Calculated properties

MACE-MPA-0 (machine-learned potential) run on In6GaSb7 [R3] finished: bulk modulus = 42 GPa